Calculations on carbon-doped Al₁₇Ga₃₁N₄₈ subjected to −0.5% strain with HSE (32% exact exchange) with Kumagai-Oba charge correction yield a (+/−) depth of 0.343 eV, a correlation energy U of 0.476 eV and an optical ionisation energy of 1.63 eV.
Calculations on germanium-doped Al₁₂Ga₃₆N₄₈ subjected to +1% strain with HSE (32% exact exchange) with Kumagai-Oba charge correction yield a (+/−) depth of -0.475 eV and an optical ionisation energy of 1.30 eV.
Calculations on the sulfur defect in Al₄₃In₅N₄₈ with HSE (32% exact exchange) with Kumagai-Oba charge correction yield a (+/−) depth of 0.328 eV and an optical ionisation energy of 1.35 eV.
Calculations on carbon-doped Al₁₈Ga₂₈In₂N₄₈ subjected to +2% strain with VASP (PBEsol, Makov-Payne) yield a (+/−) depth of -0.395 eV, a correlation energy U of 0.863 eV and an optical ionisation energy of 0.485 eV.
Calculations on Sn in Al35Ga10B3N48 with our DFT code (r2SCAN, Freysoldt) yield a (+/−) depth of 0.146 eV, a correlation energy U of 0.237 eV and an optical ionisation energy of 1.05 eV.
Calculations on the carbon defect in Al₂₁Ga₂₂In₂B₃N₄₈ with VASP (PBEsol, Makov-Payne) yield a (+/−) depth of -0.342 eV and a correlation energy U of 0.775 eV.
With HSE (32% exact exchange) with Kumagai-Oba charge correction, we obtain for O in Al42Ga4In2N48 a (+/−) depth of 0.206 eV and an optical ionisation energy of 1.82 eV.
Calculations on tin-doped Al₃₂Ga₁₄B₂N₄₈ subjected to +1% strain with VASP (PBEsol, Makov-Payne) yield a (+/−) depth of -0.229 eV, a correlation energy U of 0.564 eV and an optical ionisation energy of 0.713 eV.
Calculations on the sulfur defect in Al₃₉Ga₄In₅N₄₈ with HSE (32% exact exchange) with Kumagai-Oba charge correction yield a (+/−) depth of 0.227 eV and an optical ionisation energy of 1.29 eV.
With HSE (32% exact exchange) with Kumagai-Oba charge correction, we obtain for the carbon defect in Al₁₆Ga₃₂N₄₈ a (+/−) depth of 0.322 eV, a correlation energy U of 0.443 eV and an optical ionisation energy of 1.55 eV.
With VASP (PBEsol, Makov-Payne), we obtain for Sn in Al40Ga8N48 at −1% strain a (+/−) depth of 0.385 eV, a correlation energy U of -0.173 eV and an optical ionisation energy of 1.59 eV.
Calculations on the oxygen defect in Al₃₄Ga₁₄N₄₈ with VASP (PBEsol, Makov-Payne) yield a (+/−) depth of -0.590 eV, a correlation energy U of 1.28 eV and an optical ionisation energy of 1.87 eV.